Simulation summary

Within HSE06, a substitutional In atom in cubic C in Fd-3m (most favourable atomic arrangement for each defect charge) is found to have a change in formation energy at a hydrostatic volume change of -1.5% (charge 0) of 710 meV, a change in formation energy at a hydrostatic volume change of +1.5% (charge 0) of -694 meV, a change in formation energy at -2% biaxial strain in the (001) plane in the most favourable orientation (charge 0) of 1594 meV, a change in formation energy at +2% biaxial strain in the (001) plane in the most favourable orientation (charge 0) of -1709 meV, a change in formation energy at -1% strain under uniaxial stress along [110] in the most favourable orientation (charge 0) of 349 meV and a change in formation energy at +1% strain under uniaxial stress along [110] in the most favourable orientation (charge 0) of -445 meV.